Simulation summary

[GGA-PBEsol] Mn3Ti5C (P4/mmm): shear modulus = 75 GPa, Young's modulus = 200 GPa
[r²SCAN] Nb3ScB8 (P6/mmm): shear modulus = 232 GPa, Young's modulus = 543 GPa